Computed values

compound; case; theory; remark; log10 of the uptake rate on W(110) over that on AlN (150 °C); log10 of the uptake rate on W(110) over that on AlN (250 °C); log10 of the uptake rate on W(110) over that on AlN (350 °C)
adsorbate-free W(110) paired with AlN(0001) bearing one NH2 or NH3 on each surface Al atom in a 3:1 ratio; "initial uptake of tetrakis(dimethylamido)hafnium after the inhibitor 3-hexyne (100 Pa; a full layer wherever it stays), at 10 Pa precursor"; transition-state theory on r2SCAN+rVV10 (no better than guessing on published processes); "this method missed its lab check on sticking probabilities; first steps on ideal surfaces, not a film's selectivity; this approach missed its lab check on selectivity; uptake on W(110) is rough"; -13.8; -11.7; -10.2